Within r2SCAN meta-GGA, TiPtSi2 (P2_1/m) is found to have an electronic density of states near the Fermi level (within about 0.2 eV) of 0.284 states/eV per atom.
BaPbGe2O6 (P4/mmm) was studied in DFT (PBE) (remark: doubtful), where its electronic density of states near the Fermi level (within about 0.2 eV) equals 0.083 states/eV per atom.
ZrNbSi2 (Pmmm) (on the lattice of ZrHfSi2) was studied in DFT (PBE), where its electronic density of states near the Fermi level (within about 0.2 eV) equals 0.633 states/eV per atom and its avg. Fermi velocity vF equals 4.842 10⁵ m/s.
TiPt3Si3Ge (Pm) was studied in vdW-DF-cx, where its electronic density of states near the Fermi level (within about 0.2 eV) equals 0.561 states/eV per atom.
Within LAK, TaCrSiC (P-3m1) (at 15 GPa) is found to have an electronic density of states near the Fermi level (within about 0.2 eV) of 0.617 states/eV per atom.
Within r2SCAN meta-GGA, CoCu (P-6m2) (+2% uniaxial strain along [11-20]) is found to have an electronic density of states near the Fermi level (within about 0.2 eV) of 0.589 states/eV per atom, an avg. Fermi velocity vF of 4.842 10⁵ m/s, a spin polarisation in the vicinity of the Fermi level of -53.28 % and a largest local magnetic moment (spin contribution) of 1.984 μ_B.
SrAl4 (I4/mmm) was studied in DFT (PBE), where its electronic density of states near the Fermi level (within about 0.2 eV) equals 0.247 states/eV per atom.
Hf2Zr3N5 (R-3m) was studied in r2SCAN meta-GGA, where its electronic density of states near the Fermi level (within about 0.2 eV) equals 0.311 states/eV per atom.